| Compound | Space group | Case | Functional | Lowest optical phonon at the zone centre (negative if imaginary) [cm⁻¹] |
|---|---|---|---|---|
| wurtzite CdSe | P63mc | +2% uniaxial strain along [0001] | PET-OMat-S (machine-learned potential) | 37.65 |
| ordered In0.5Ga0.5Te | - | atomically thin sheet | PET-OMAD-S+D3(BJ) (machine-learned potential) | 32.38 |
| trigonal GaAl2BAs4 | P3m1 | - | PET-MAD-S 1.6 (machine-learned potential) | 62.19 |
| PbZnSeTe | R3m | - | PBE+D3(BJ) | 22.68 |
| hexagonal LiMg | P-6m2 | (10-10) biaxial strain, ε∥ = +1.5%, ε⊥ = 0 | PBE | 135.9 |
| hexagonal BNbC2 | P63mc | - | PBEsol | -97.86 |
| tetragonal TiTaC2 | P4/mmm | lattice parameters set to VTaC2 values | MACE-MPA-0 (machine-learned potential) | 209.2 |
| orthorhombic In2GaAsSb2 | Pmn21 | - | PET-OMat-S (machine-learned potential) | 31.79 |
| tetragonal TiFePt3Ni3 | P-4m2 | - | MACE-MPA-0 (machine-learned potential) | 91.87 |
| tetragonal CoAl3 | P4/mmm | uniaxial strain ∥ [100]: +2.4% | PBE | 87.98 |
| orthorhombic Mo5Cr2 | Fmmm | - | MACE-MPA-0 (machine-learned potential) | 67.23 |
| B2 PdAl | - | (110) plane strained biaxially by +1% | PBEsol | 218.6 |